Computed values

With DFT (PBE), we obtain for a neutral Cd vacancy (site 3 of 3) in CdZnS2 [Pm] (24-atom cell) (remark: doubtful: the moment doesn't fit the electron count, so bands are partly filled on this k-mesh) a total magnetic moment per cell of 1.083 μB and a maximum spin magnetic moment on a single atom of 0.151 μB.